Relaxed structures from a DFT study of a Si vacancy near the interface of SiO2 on the polar faces of 4H-SiC (model 3)

They can include metastable forms and reference structures, such as a clean host or a free molecule. Learned potentials proposed many of the starting structures, and made any amorphous part.

A periodic cell (C91H8O62Si118, charge -2), relaxed in r2SCAN:
279
Lattice="11.0972 0 0 -0.4268 11.089 0 -0.2774 0.1456 26.3739" pbc="T T T"
C 4.121 4.519 0.62
C 3.276 7.504 0.568
C 0.034 0.08 0.729
C 8.028 0.816 0.654
C 5.024 1.553 0.688
C 1.954 2.212 0.74
C 10.125 3.042 0.712
C 7.128 3.788 0.67
C 1.152 5.25 0.73
C 6.311 6.735 0.747
C 5.504 9.672 0.654
C 9.294 5.996 0.773
C 0.33 8.201 0.772
C 8.507 9.009 0.804
C 2.413 10.437 0.823
Si 3.711 2.776 1.241
Si 9.768 1.294 1.265
Si 6.732 2.053 1.306
Si 0.722 3.528 1.327
Si 8.844 4.271 1.312
Si 5.848 5.01 1.308
Si 2.861 5.766 1.265
Si 8.026 7.232 1.335
Si 5.011 7.968 1.291
Si 4.185 10.912 1.274
Si -0.108 6.485 1.357
Si 2.028 8.684 1.357
Si 10.226 9.474 1.396
Si 7.17 10.212 1.355
Si 1.621 0.572 1.607
C 9.724 1.309 3.182
C 6.722 2.053 3.187
C 3.717 2.791 3.157
C 0.741 3.531 3.213
C 8.849 4.27 3.2
C 5.855 5.012 3.186
C 2.879 5.763 3.166
C -0.103 6.493 3.234
C 8.012 7.249 3.213
C 5.005 7.974 3.181
C 2.036 8.698 3.24
C 7.16 10.196 3.221
C 4.165 10.92 3.182
C 10.172 9.459 3.265
C 1.609 0.576 3.392
Si 6.296 0.331 3.845
Si 8.434 2.543 3.834
Si 5.432 3.288 3.82
Si 2.452 4.034 3.826
Si 7.572 5.509 3.835
Si 4.579 6.249 3.829
Si 6.72 8.467 3.842
Si 3.338 1.079 3.883
Si 0.305 1.827 3.901
Si 10.559 4.77 3.855
Si 1.605 6.978 3.866
Si 9.721 7.731 3.874
Si 3.738 9.202 3.854
Si 0.762 9.919 3.936
Si 8.874 10.686 3.866
C 6.296 0.333 5.729
C 8.431 2.55 5.723
C 5.437 3.293 5.71
C 2.456 4.038 5.718
C 10.565 4.778 5.739
C 7.571 5.515 5.72
C 4.582 6.255 5.714
C 1.605 6.99 5.747
C 6.719 8.47 5.726
C 3.735 9.212 5.74
C 8.864 10.686 5.749
C 3.322 1.082 5.759
C 0.313 1.826 5.771
C 9.713 7.735 5.755
C 0.753 9.94 5.798
Si 1.602 0.591 6.406
Si 9.706 1.322 6.388
Si 6.719 2.061 6.357
Si 3.734 2.812 6.373
Si 0.75 3.554 6.387
Si 8.856 4.284 6.36
Si 5.859 5.023 6.353
Si 2.882 5.76 6.378
Si -0.101 6.505 6.389
Si 8.002 7.24 6.371
Si 5.013 7.976 6.369
Si 2.033 8.71 6.406
Si 10.138 9.455 6.415
Si 7.153 10.191 6.375
Si 4.166 10.933 6.385
C 6.714 2.062 8.229
C 3.724 2.816 8.241
C 8.859 4.293 8.226
C 5.854 5.026 8.226
C 8.005 7.247 8.243
C 5.013 7.978 8.238
C 1.595 0.598 8.284
C 9.706 1.321 8.252
C 0.751 3.559 8.257
C 2.878 5.771 8.251
C -0.097 6.521 8.26
C 2.026 8.724 8.275
C 10.138 9.466 8.296
C 7.154 10.191 8.253
C 4.159 10.937 8.254
Si 7.144 3.797 8.848
Si 10.982 0.107 8.946
Si 8.001 0.834 8.89
Si 4.994 1.586 8.883
Si 2.026 2.329 8.923
Si 10.135 3.047 8.881
Si 4.142 4.533 8.902
Si 1.174 5.287 8.921
Si 9.296 6.024 8.884
Si 6.299 6.749 8.878
Si 3.305 7.495 8.915
Si 0.325 8.239 8.949
Si 8.436 8.961 8.927
Si 5.443 9.7 8.886
Si 2.451 10.449 8.916
C 10.133 3.043 10.728
C 7.142 3.8 10.701
C 6.306 6.747 10.748
C 7.991 0.832 10.767
C 4.981 1.591 10.761
C 2.017 2.334 10.807
C 4.13 4.54 10.781
C 1.17 5.3 10.786
C 9.312 6.033 10.754
C 3.3 7.507 10.777
C 8.445 8.954 10.826
C 5.447 9.699 10.755
C 2.452 10.466 10.793
C 10.975 0.119 10.851
C 0.331 8.261 10.855
Si 6.693 2.087 11.334
Si 8.871 4.29 11.307
Si 5.85 5.015 11.346
Si 8.015 7.199 11.435
Si 5.011 7.966 11.389
Si 7.149 10.189 11.404
Si 4.173 10.941 11.38
Si 1.609 0.617 11.458
Si 9.669 1.366 11.468
Si 3.701 2.841 11.484
Si 0.738 3.583 11.459
Si 2.858 5.776 11.508
Si -0.08 6.519 11.474
Si 2.055 8.756 11.484
Si 10.143 9.485 11.515
C 8.868 4.319 13.112
C 6.659 2.074 13.156
C 0.627 3.56 13.226
C 5.828 5.017 13.162
C 4.225 10.921 13.241
C 1.622 0.646 13.333
C 2.898 5.887 13.295
C 8.027 7.16 13.344
C 5.055 7.945 13.252
C 7.147 10.163 13.277
C 9.617 1.355 13.42
C -0.06 6.536 13.389
C 2.067 8.824 13.405
C 10.14 9.507 13.457
Si 6.327 0.383 13.788
Si 0.291 1.93 13.82
Si 10.549 4.754 13.828
Si 4.562 6.186 13.821
Si 6.744 8.394 13.838
Si 8.278 2.737 13.883
Si 7.526 5.32 13.876
Si 3.857 9.196 13.945
Si 3.389 0.954 13.997
Si 1.718 7.04 13.96
Si 9.719 7.719 13.998
Si 8.783 10.711 14.005
Si 5.636 3.388 14.082
Si 0.774 10.047 14.056
C 3.833 2.718 14.302
C 7.215 3.823 15.158
O 2.9 3.221 15.266
O 6.445 0.55 15.419
O 3.468 0.362 15.53
O 0.357 2.006 15.454
O 10.179 4.704 15.47
O 4.813 5.961 15.454
H 9.671 7.707 15.48
O 6.724 8.229 15.472
O 1.985 7.388 15.594
O 4.257 9.123 15.578
O 0.82 10.241 15.744
O 8.463 10.663 15.652
Si 1.602 2.699 16.214
H 7.285 3.837 16.24
Si 5.544 8.693 16.477
Si 7.105 11.055 16.456
Si 1.913 11.118 16.606
Si -0.298 4.899 16.924
Si 4.587 6.021 17.027
O 0.944 3.867 17.133
O 0.347 6.343 17.119
Si 1.839 6.89 17.108
O 1.983 1.494 17.243
O 6.294 9.898 17.289
O 3.034 5.848 17.422
O 7.92 1.133 17.503
O 5.14 7.491 17.502
O 5.328 4.82 17.823
O 2.535 10.363 17.885
O 9.677 5.03 18.117
O 1.847 7.798 18.467
Si 7.55 1.638 18.958
O 6.906 3.115 18.965
Si 5.601 4.04 19.198
Si 9.717 5.997 19.435
O 10.533 7.423 19.483
Si 2.505 10.397 19.488
O 6.525 0.608 19.702
O 4.379 3.088 19.692
O 8.926 1.686 19.826
O 8.181 6.387 19.794
Si 0.907 8.074 19.756
O 3.802 9.514 19.955
O 1.101 9.689 19.969
O 3.007 0.813 20.12
O 5.918 5.135 20.356
O 5.964 7.793 20.43
O 10.447 5.041 20.534
Si 6.824 6.436 20.672
Si 3.8 2.054 20.806
Si 4.813 8.799 20.997
O 1.397 7.468 21.189
Si 6.263 0.484 21.303
Si 8.989 1.669 21.429
O 4.998 1.403 21.689
O 5.599 10.029 21.734
O 2.908 2.893 21.863
O 10.117 0.657 21.982
O 7.57 1.125 22.017
O 9.311 3.14 21.988
Si 10.35 4.375 21.986
O 3.902 7.92 22.003
O 2.772 5.542 22.137
O 7.268 6.347 22.235
Si 2.517 7.137 22.298
O 0.679 3.941 22.574
Si 2.281 4.112 22.709
O 9.723 5.465 22.981
O 8.756 9.648 23.24
Si 8.284 5.996 23.428
Si 9.513 11.068 23.431
O 2.061 7.545 23.839
O -0.113 11.047 24.096
O 2.687 4.136 24.29
O 8.672 7.306 24.266
Si 8.064 8.763 24.405
O 9.039 0.832 24.457
O 7.644 5.007 24.5
O 6.458 8.647 24.502
O 7.207 2.474 24.645
O 5.238 4.051 24.626
O 3.976 9.1 24.653
O 5.957 11.136 24.651
O 4.102 6.376 24.755
Si 3.196 7.714 25.039
Si 3.912 4.8 25.14
Si 7.601 1.018 25.178
Si 6.737 3.889 25.2
Si 5.386 9.698 25.177
Si 0.823 0.417 25.554
O 1.36 1.991 25.69
O 8.548 9.451 25.775
O 1.75 10.576 25.768
H 4.75 1.686 25.964
H 9.882 3.213 25.987
H 0.822 5.392 26.005
H 6.055 6.871 26.026
H 0.049 8.358 26.049
H 9.052 6.157 26.058

A periodic cell (C91H8O62Si118, charge -2), relaxed in r2SCAN:
279
Lattice="11.0972 0 0 -0.4268 11.089 0 -0.2774 0.1456 26.3739" pbc="T T T"
C 4.116 4.495 0.584
C 3.268 7.484 0.566
C 0.034 0.052 0.731
C 8.028 0.789 0.655
C 5.025 1.526 0.681
C 1.954 2.184 0.735
C 10.125 3.012 0.711
C 7.13 3.764 0.661
C 1.149 5.221 0.725
C 6.308 6.709 0.739
C 5.504 9.645 0.657
C 9.294 5.968 0.772
C 0.329 8.174 0.773
C 8.506 8.982 0.802
C 2.412 10.411 0.824
Si 3.712 2.753 1.222
Si 2.861 5.74 1.25
Si 9.768 1.264 1.263
Si 6.733 2.028 1.298
Si 0.722 3.498 1.322
Si 8.845 4.243 1.307
Si 5.844 4.982 1.289
Si 8.025 7.204 1.329
Si 5.007 7.941 1.283
Si 4.185 10.885 1.27
Si -0.109 6.457 1.353
Si 2.025 8.657 1.359
Si 10.225 9.446 1.394
Si 7.17 10.184 1.354
Si 1.621 0.544 1.605
C 3.72 2.761 3.146
C 9.728 1.276 3.183
C 6.725 2.022 3.182
C 0.745 3.499 3.211
C 8.853 4.237 3.197
C 5.856 4.981 3.175
C 2.882 5.731 3.158
C -0.099 6.46 3.233
C 8.015 7.217 3.21
C 5.007 7.942 3.177
C 2.037 8.667 3.242
C 7.163 10.164 3.222
C 4.167 10.889 3.18
C 10.175 9.426 3.265
C 1.612 0.544 3.391
Si 6.299 0.298 3.839
Si 8.438 2.51 3.827
Si 5.435 3.257 3.81
Si 2.457 4.002 3.818
Si 7.575 5.476 3.826
Si 4.582 6.216 3.821
Si 6.722 8.433 3.837
Si 3.741 9.169 3.85
Si 3.342 1.049 3.876
Si 0.31 1.794 3.898
Si 10.564 4.737 3.852
Si 1.609 6.945 3.862
Si 9.725 7.697 3.87
Si 0.765 9.888 3.936
Si 8.878 10.653 3.864
C 6.301 0.295 5.726
C 8.439 2.513 5.718
C 5.443 3.257 5.703
C 2.463 4.002 5.715
C 10.574 4.74 5.739
C 7.58 5.477 5.715
C 4.588 6.219 5.711
C 1.612 6.953 5.747
C 6.724 8.43 5.723
C 3.74 9.174 5.737
C 8.87 10.648 5.75
C 3.329 1.046 5.756
C 0.322 1.789 5.771
C 9.722 7.697 5.755
C 0.76 9.905 5.801
Si 6.726 2.024 6.346
Si 5.868 4.986 6.344
Si 1.612 0.556 6.408
Si 9.715 1.286 6.382
Si 3.742 2.775 6.369
Si 0.76 3.515 6.386
Si 8.866 4.245 6.354
Si 2.889 5.722 6.373
Si -0.093 6.466 6.388
Si 8.01 7.202 6.364
Si 5.017 7.939 6.364
Si 2.04 8.673 6.406
Si 10.145 9.417 6.413
Si 7.157 10.15 6.368
Si 4.171 10.894 6.38
C 9.72 1.281 8.246
C 6.726 2.022 8.216
C 3.737 2.773 8.239
C 8.875 4.251 8.223
C 5.869 4.988 8.218
C 8.018 7.205 8.239
C 5.018 7.94 8.239
C 7.158 10.143 8.246
C 1.609 0.558 8.292
C 0.766 3.514 8.262
C 2.887 5.728 8.251
C -0.087 6.476 8.268
C 2.034 8.682 8.281
C 10.148 9.422 8.295
C 4.162 10.892 8.251
Si 7.161 3.756 8.837
Si 10.993 0.062 8.94
Si 8.013 0.786 8.864
Si 5.008 1.536 8.873
Si 2.045 2.288 8.938
Si 10.151 3.006 8.88
Si 4.159 4.491 8.89
Si 1.184 5.237 8.924
Si 9.303 5.98 8.884
Si 6.311 6.716 8.867
Si 3.311 7.45 8.911
Si 8.445 8.919 8.923
Si 5.444 9.664 8.889
Si 2.458 10.405 8.93
Si 0.334 8.196 8.952
C 8.009 0.774 10.726
C 5.002 1.535 10.738
C 10.154 2.997 10.74
C 7.169 3.759 10.692
C 6.321 6.723 10.734
C -0.111 0.071 10.84
C 2.054 2.293 10.833
C 4.157 4.496 10.761
C 1.182 5.241 10.804
C 9.32 5.985 10.759
C 3.307 7.457 10.784
C 8.455 8.911 10.826
C 5.44 9.664 10.768
C 2.451 10.409 10.82
C 0.338 8.208 10.863
Si 6.723 2.024 11.285
Si 8.894 4.246 11.324
Si 5.877 4.991 11.309
Si 9.673 1.307 11.442
Si 8.027 7.161 11.44
Si 5.019 7.929 11.39
Si 7.154 10.148 11.392
Si 4.162 10.908 11.419
Si 1.607 0.573 11.468
Si 3.768 2.797 11.503
Si 0.758 3.52 11.472
Si 2.884 5.718 11.472
Si -0.078 6.468 11.476
Si 2.056 8.687 11.508
Si 10.152 9.441 11.52
C 6.739 1.993 13.092
C 8.911 4.263 13.139
C 5.88 5.002 13.117
C 1.597 0.591 13.341
C 0.577 3.478 13.279
C 2.927 5.843 13.287
C 5.044 7.904 13.253
C 7.137 10.121 13.26
C 4.166 10.896 13.312
C 9.604 1.302 13.351
C 3.954 2.695 13.37
C -0.067 6.48 13.377
C 8.034 7.121 13.357
C 2.072 8.704 13.449
C 10.15 9.463 13.466
Si 6.308 0.341 13.775
Si 4.611 6.134 13.835
Si 6.744 8.362 13.836
Si 0.251 1.825 13.914
Si 8.3 2.665 13.864
Si 5.652 3.318 13.882
Si 10.557 4.75 13.938
Si 7.548 5.272 13.884
Si 3.315 1.09 13.976
Si 1.66 6.917 14.034
Si 9.727 7.682 14.01
Si 3.845 9.154 13.969
Si 8.778 10.671 13.994
Si 0.804 9.985 14.066
C 7.167 3.733 15.108
O 6.429 0.552 15.396
O -0.013 1.737 15.502
O 10.183 4.874 15.547
O 4.832 5.967 15.457
H 9.702 7.667 15.492
O 6.706 8.258 15.463
O 3.274 0.911 15.604
O 4.215 9.118 15.605
O 8.441 10.657 15.63
O 1.683 7.018 15.694
O 0.988 10.163 15.714
O 1.719 3.642 16.239
H 7.168 3.723 16.192
Si 7.095 11.082 16.444
Si 5.541 8.721 16.489
Si 2.269 0.149 16.626
Si 0.76 2.525 16.727
Si 4.701 6.025 17.049
Si 10.468 4.754 17.138
Si 1.809 6.561 17.24
O 6.286 9.934 17.282
O 1.379 1.196 17.489
O 7.899 1.178 17.46
O 5.229 7.505 17.508
O 10.609 3.212 17.607
O 3.204 5.837 17.552
O 0.58 5.664 17.696
O 5.542 4.846 17.767
O 2.734 10.525 17.783
O 9.275 5.529 17.989
O 1.77 7.765 18.361
Si 7.612 1.658 18.944
O 7.049 3.168 19.025
Si 5.729 4.092 19.172
Si 9.612 6.266 19.397
O 10.48 7.654 19.438
Si 2.585 10.512 19.383
O 4.478 3.156 19.612
O 6.536 0.674 19.687
Si 0.908 8.175 19.665
O 8.996 1.577 19.784
O 1.18 9.783 19.81
O 3.846 9.604 19.892
O 8.174 6.677 20.018
O 3.078 0.907 20.065
O 5.967 5.207 20.326
O 10.387 5.168 20.341
O 5.882 7.863 20.518
Si 3.854 2.163 20.735
Si 6.767 6.536 20.768
Si 4.775 8.93 21.02
O 1.36 7.587 21.136
Si 6.281 0.595 21.292
Si 9.05 1.68 21.381
O 5.034 1.545 21.671
O 2.926 3.034 21.738
O 9.413 3.175 21.834
Si 10.35 4.489 21.793
O 5.573 10.155 21.751
O 10.134 0.657 22.003
O 7.609 1.214 21.992
O 3.808 8.132 22.036
O 2.816 5.688 22.084
Si 2.467 7.265 22.264
O 0.697 4.142 22.413
O 7.095 6.357 22.358
Si 2.3 4.243 22.595
O 9.649 5.542 22.785
O 8.733 9.636 23.245
Si 8.252 5.986 23.41
Si 9.499 11.054 23.435
O 2.015 7.586 23.835
O -0.13 11.007 24.108
O 2.704 4.179 24.187
O 8.66 7.274 24.284
Si 8.053 8.735 24.405
O 9.033 0.827 24.463
O 7.764 4.914 24.493
O 6.447 8.616 24.51
O 5.276 4.124 24.595
O 7.144 2.43 24.651
O 4.078 6.401 24.741
O 3.957 9.11 24.669
O 5.959 11.103 24.653
Si 3.163 7.726 25.026
Si 3.91 4.817 25.088
Si 7.592 0.991 25.179
Si 6.755 3.876 25.185
Si 5.381 9.674 25.178
Si 0.818 0.389 25.552
O 1.358 1.964 25.686
O 8.541 9.429 25.774
O 1.745 10.549 25.771
H 4.755 1.655 25.957
H 9.882 3.181 25.986
H 0.818 5.36 26
H 6.051 6.852 26.019
H 0.05 8.331 26.049
H 9.051 6.128 26.057

A periodic cell (C91H8O62Si118, charge -1, net moment 1 μB), relaxed in r2SCAN:
279
Lattice="11.0972 0 0 -0.4268 11.089 0 -0.2774 0.1456 26.3739" pbc="T T T"
C 4.126 4.5 0.6
C 3.274 7.487 0.578
C 0.039 0.054 0.738
C 8.035 0.79 0.662
C 5.032 1.528 0.69
C 1.961 2.186 0.743
C 10.132 3.014 0.72
C 7.136 3.765 0.672
C 1.157 5.222 0.736
C 6.316 6.71 0.749
C 5.511 9.647 0.666
C 9.301 5.968 0.781
C 0.335 8.174 0.783
C 8.513 8.984 0.81
C 2.416 10.412 0.829
Si 3.718 2.754 1.23
Si 9.775 1.265 1.27
Si 6.74 2.028 1.306
Si 0.729 3.499 1.331
Si 8.853 4.244 1.316
Si 5.853 4.984 1.302
Si 2.867 5.742 1.262
Si 8.034 7.204 1.336
Si 5.015 7.942 1.292
Si 4.19 10.886 1.274
Si -0.102 6.457 1.363
Si 2.03 8.659 1.367
Si 10.232 9.447 1.402
Si 7.178 10.185 1.362
Si 1.627 0.546 1.612
C 9.735 1.276 3.192
C 6.732 2.021 3.191
C 3.726 2.762 3.155
C 0.751 3.498 3.222
C 8.861 4.236 3.207
C 5.864 4.98 3.187
C 2.888 5.731 3.17
C -0.093 6.458 3.244
C 8.023 7.215 3.22
C 5.014 7.94 3.185
C 7.171 10.163 3.23
C 4.172 10.888 3.186
C 2.042 8.666 3.251
C 10.181 9.426 3.276
C 1.618 0.544 3.399
Si 6.305 0.296 3.842
Si 8.446 2.509 3.835
Si 5.44 3.255 3.816
Si 2.462 4.001 3.827
Si 7.584 5.473 3.836
Si 4.587 6.214 3.828
Si 6.729 8.43 3.841
Si 3.347 1.048 3.881
Si 0.316 1.794 3.906
Si 10.571 4.735 3.862
Si 1.614 6.944 3.87
Si 9.732 7.695 3.878
Si 3.747 9.168 3.853
Si 0.772 9.888 3.942
Si 8.885 10.654 3.872
C 6.307 0.291 5.729
C 8.446 2.51 5.729
C 5.447 3.253 5.71
C 2.467 3.999 5.727
C 7.59 5.47 5.729
C 4.592 6.213 5.72
C 6.731 8.424 5.728
C 3.746 9.17 5.742
C 3.335 1.044 5.762
C 0.328 1.788 5.784
C 10.582 4.737 5.754
C 1.617 6.95 5.757
C 9.73 7.692 5.766
C 0.767 9.904 5.811
C 8.878 10.649 5.761
Si 6.73 2.02 6.344
Si 5.874 4.981 6.347
Si 1.619 0.556 6.413
Si 9.723 1.288 6.394
Si 3.745 2.772 6.372
Si 0.766 3.512 6.398
Si 8.877 4.237 6.369
Si 2.891 5.719 6.382
Si -0.085 6.46 6.4
Si 8.017 7.197 6.369
Si 5.023 7.933 6.364
Si 2.046 8.67 6.408
Si 10.151 9.414 6.416
Si 7.163 10.145 6.366
Si 4.176 10.89 6.378
C 6.73 2.015 8.214
C 3.738 2.769 8.248
C 5.876 4.981 8.223
C 8.024 7.198 8.246
C 5.021 7.93 8.239
C 7.164 10.134 8.244
C 4.166 10.885 8.249
C 1.613 0.559 8.304
C 9.729 1.285 8.27
C 0.775 3.51 8.286
C 8.891 4.238 8.251
C 2.886 5.722 8.265
C -0.078 6.465 8.288
C 2.038 8.676 8.285
C 10.153 9.415 8.3
Si 7.167 3.747 8.835
Si 10.999 0.052 8.939
Si 8.012 0.777 8.854
Si 5.013 1.529 8.861
Si 10.178 3.003 8.923
Si 4.164 4.49 8.89
Si 9.308 5.975 8.893
Si 6.315 6.709 8.866
Si 3.315 7.444 8.915
Si 8.45 8.911 8.922
Si 5.449 9.652 8.877
Si 2.461 10.4 8.921
Si 2.048 2.289 8.951
Si 1.19 5.225 8.951
Si 0.339 8.189 8.954
C 8.001 0.759 10.711
C 5.006 1.523 10.723
C 7.174 3.745 10.689
C 6.323 6.714 10.736
C 10.196 2.992 10.832
C 4.159 4.495 10.759
C 9.321 5.977 10.77
C 3.306 7.448 10.787
C 8.458 8.9 10.831
C 5.443 9.646 10.752
C 2.45 10.406 10.81
C -0.537 11.147 10.841
C 2.063 2.291 10.872
C 1.186 5.225 10.857
C 0.339 8.199 10.867
Si 6.723 2.011 11.269
Si 8.888 4.241 11.323
Si 5.879 4.982 11.3
Si 9.656 1.274 11.418
Si 8.023 7.153 11.443
Si 5.017 7.917 11.386
Si 7.147 10.129 11.38
Si 4.17 10.889 11.384
Si 1.607 0.558 11.46
Si 3.794 2.791 11.472
Si 2.893 5.719 11.505
Si -0.083 6.465 11.484
Si 2.058 8.686 11.496
Si 10.154 9.429 11.519
Si 0.823 3.52 11.588
C 6.719 1.983 13.074
C 8.874 4.251 13.133
C 5.858 4.992 13.108
C 7.109 10.09 13.25
C 1.577 0.591 13.341
C 9.523 1.237 13.302
C 3.963 2.677 13.34
C 2.896 5.789 13.315
C 5.032 7.883 13.252
C 4.169 10.872 13.26
C -0.08 6.479 13.387
C 8.023 7.11 13.37
C 2.061 8.717 13.432
C 10.146 9.46 13.478
C 0.537 3.425 13.671
Si 6.297 0.327 13.756
Si 8.261 2.641 13.847
Si 4.58 6.121 13.822
Si 6.717 8.341 13.838
Si 3.347 1.056 13.907
Si 0.095 1.646 13.886
Si 5.648 3.307 13.862
Si 7.51 5.267 13.883
Si 3.838 9.145 13.945
Si 10.423 4.802 13.954
Si 1.676 6.933 13.999
Si 9.714 7.687 14.019
Si 8.73 10.62 13.986
Si 0.814 9.981 14.073
O 1.423 3.412 14.994
C 7.144 3.715 15.101
O 6.424 0.549 15.377
O 4.859 5.951 15.445
O 3.481 0.851 15.523
O -0.207 1.497 15.493
O 10.013 5.012 15.544
H 9.697 7.692 15.502
O 6.68 8.249 15.471
O 4.191 9.131 15.59
O 8.407 10.617 15.623
O 1.723 7.147 15.66
O 1.045 10.255 15.719
H 7.133 3.702 16.186
Si 0.722 2.544 16.285
Si 7.072 11.071 16.437
Si 2.403 0.242 16.547
Si 5.509 8.725 16.481
Si 4.688 6.026 17.029
Si 10.427 4.906 17.089
O 1.698 1.597 17.153
Si 1.839 6.691 17.197
O -0.194 3.378 17.331
O 6.246 9.937 17.28
O 7.894 1.164 17.456
O 0.593 5.767 17.532
O 3.156 5.805 17.452
O 5.162 7.515 17.502
O 5.503 4.856 17.781
O 2.685 10.65 17.82
O 9.287 5.517 18.071
O 1.822 7.808 18.385
Si 7.596 1.653 18.939
O 7.036 3.168 18.991
Si 5.729 4.102 19.183
O 10.516 7.656 19.425
Si 2.577 10.558 19.421
Si 9.63 6.285 19.473
O 4.474 3.177 19.638
O 6.521 0.683 19.688
Si 0.931 8.204 19.688
O 8.99 1.597 19.769
O 1.171 9.815 19.818
O 3.837 9.635 19.894
O 3.05 0.948 20.103
O 8.2 6.708 20.078
O 6.005 5.216 20.324
O 10.439 5.184 20.369
O 5.876 7.873 20.505
Si 3.851 2.192 20.772
Si 6.768 6.558 20.796
Si 4.774 8.945 21.019
O 1.371 7.612 21.149
Si 6.279 0.607 21.299
Si 9.055 1.683 21.374
O 5.034 1.555 21.685
O 5.577 10.164 21.747
O 2.926 3.059 21.769
O 9.429 3.178 21.817
Si 10.358 4.494 21.824
O 10.131 0.653 21.992
O 7.61 1.232 21.98
O 3.812 8.144 22.032
O 2.805 5.702 22.097
Si 2.474 7.281 22.286
O 7.071 6.381 22.385
O 0.694 4.153 22.463
Si 2.298 4.263 22.635
O 9.621 5.553 22.773
O 8.742 9.639 23.25
Si 8.237 5.998 23.428
Si 9.504 11.06 23.437
O 2.021 7.602 23.849
O -0.124 11.024 24.106
O 2.705 4.197 24.217
O 8.664 7.28 24.295
Si 8.06 8.744 24.416
O 9.033 0.836 24.455
O 7.764 4.916 24.503
O 6.453 8.623 24.514
O 5.279 4.131 24.605
O 7.145 2.433 24.656
O 4.083 6.41 24.75
O 3.964 9.116 24.676
O 5.964 11.107 24.657
Si 3.171 7.736 25.044
Si 3.921 4.829 25.111
Si 7.597 0.995 25.185
Si 6.757 3.877 25.198
Si 5.388 9.679 25.187
Si 0.824 0.393 25.558
O 1.366 1.967 25.694
O 8.548 9.438 25.783
O 1.748 10.548 25.777
H 4.762 1.658 25.965
H 9.889 3.183 25.995
H 0.826 5.361 26.011
H 6.059 6.852 26.028
H 9.061 6.127 26.067
H 0.055 8.33 26.059
